Simulation summary

crystal	symmetry	system	theory	remark	result
rhombohedral HfGe₄SiN₈	R3m	-	PET-OMAD-S (machine-learned potential)	-	shear modulus (Hill average) 125.9 GPa; Young's modulus (Hill average) 321.6 GPa; elastic constant C11 442.4 GPa; elastic constant C12 167.6 GPa; elastic constant C13 111.7 GPa; elastic constant C33 496.9 GPa
monoclinic SiGe₅N₈	Pm	+1.5% [001] uniaxial strain, lateral dimensions fixed	mBJ	-	mean electron effective mass 0.33 m_e
alpha-Sc	-	-	GGA-PBEsol	-	density of states within about 0.2 eV of the Fermi level 1.932 states/eV per atom
In4Ga3As7	R3m	R3m order with 43% unlike pairs	r²SCAN	doubtful: it includes the strain energy of another functional's geometry	formation energy -0.38 eV/atom